At the hybrid DFT (HSE06) level, NaInThCl6 [P-31c] shows a calculated minimum direct band gap of 4.51 eV, a calculated band gap with SOC of 4.27 eV and a calculated minimum direct band gap with spin-orbit coupling of 4.47 eV.

According to hybrid DFT (HSE06), LaUO2Cl2 [P4mm, tetragonal] has a calculated minimum direct band gap of 2.32 eV.

At the hybrid DFT (HSE06) level, MgCoGeO4 [Imma] shows a calculated minimum direct band gap of 3.19 eV.

According to hybrid DFT (HSE06), BaAg(SeO4)2 [P-1, triclinic] has a calculated minimum direct band gap of 2.38 eV.

At the hybrid DFT (HSE06) level, Rb2Mg3NpF12 [R-3m, rhombohedral] shows a calculated minimum direct band gap of 3.97 eV.

At the hybrid DFT (HSE06) level, Ca2Ti7O16 [R-3, rhombohedral] shows a calculated minimum direct band gap of 4.26 eV and a calculated band gap with SOC of 4.16 eV.

According to hybrid DFT (HSE06), K(H2SO4)(HSO4) [P2_1/c, monoclinic] has a calculated minimum direct band gap of 7.75 eV and a calculated band gap with SOC of 7.73 eV.

According to hybrid DFT (HSE06), Al2BiSb [I-42d, tetragonal] has a calculated minimum direct band gap of 1.27 eV, a calculated band gap with SOC of 0.85 eV and a calculated minimum direct band gap with spin-orbit coupling of 0.85 eV.

According to hybrid DFT (HSE06), Ag2FeAlO4 [P-3m1, trigonal] has a calculated minimum direct band gap of 2.60 eV.

According to hybrid DFT (HSE06), Ba2TeSe4 [P2_1/m, monoclinic] has a calculated minimum direct band gap of 1.50 eV, a calculated band gap with SOC of 1.45 eV and a calculated minimum direct band gap with spin-orbit coupling of 1.45 eV.

At the r2SCAN+U+rVV10 level, CsTlMoCl6 [P312, trigonal] shows a calculated minimum direct band gap of 0.75 eV and a calculated band gap with SOC of 0.71 eV.

According to hybrid DFT (HSE06), Ba2Ru3O9(OH) [P2_12_12_1, orthorhombic] has a calculated minimum direct band gap of 1.74 eV.

According to r2SCAN+U, Cu3CoF8 [P1, triclinic] has a calculated minimum direct band gap of 0.90 eV.

At the hybrid DFT (HSE06) level, PdNbI6 [C2/m, monoclinic] shows a calculated minimum direct band gap of 1.47 eV.

At the r2SCAN+rVV10 level, C8H5BrO4 [P-1, triclinic] shows a calculated minimum direct band gap of 3.33 eV.

According to hybrid DFT (HSE06), BaEu6H2Si3B6O26 [P6mm, hexagonal] has a calculated minimum direct band gap of 3.30 eV.